Rb2V4O9 (C2/m)
functional: r²SCAN
volume per atom: 17 Å³/atom